DFT results

[r2SCAN+rVV10 on rev-vdW-DF2 geometries] bare Ag(111) surface, ordered monolayer of the thiol C6HF5S (R-SH → RS* + ½ H2, R = pentafluorophenyl), coverage 3.47 molecules nm⁻², 2 per surface cell (remark: not checked against measurements; without the metal adatoms that real thiolates bind): energy of reaction per attached molecule starting from the unfunctionalised substrate and the gas (negative if downhill) = -1.31 eV
[BEEF-vdW on rev-vdW-DF2 geometries] pristine AlN(10-10), ordered monolayer of the carboxylic acid C12H24O3 (R-COOH → RCOO* + H*, R = 11-hydroxyundecyl, H* on a surface anion), coverage 3.24 molecules nm⁻², 1 per surface cell (remark: not checked against measurements): energy of reaction per attached molecule starting from the unfunctionalised substrate and the gas (negative if downhill) = -5.13 eV
[rev-vdW-DF2] bare Re(0001), ordered monolayer of the amine C6H7N (R-NH2 → RNH2*, R = phenyl), 5.08 molecules per nm², 2 per cell (remark: not checked against measurements; not every molecule is bonded to the surface): energy of reaction per attached molecule starting from the unfunctionalised substrate and the gas (negative if downhill) = -0.95 eV, ΔE_rxn per unit area (vs uncoated surface + gas, negative if exothermic) = -4.8 eV/nm²
[optB88-vdW on rev-vdW-DF2 geometries] pristine RuAl(110), ordered monolayer of the amine C12H27N (R-NH2 → RNH2*, R = dodecyl), coverage 3.19 molecules nm⁻², 2 per surface cell (remark: not checked against measurements; r2SCAN+rVV10's magnetism here may be an artefact): energy of reaction per attached molecule starting from the unfunctionalised substrate and the gas (negative if downhill) = -2.41 eV